First-principles data

According to ωB97M-V//r²SCAN+rVV10, SiMe3F adsorbed on α-cristobalite SiO2(101) with 4.9 single silanols per nm² (coverage 0.61 per nm², intact) (remark: the same calculation in r2SCAN+rVV10 missed its lab check) has a ΔE_ads (negative means binding) of -0.57 eV.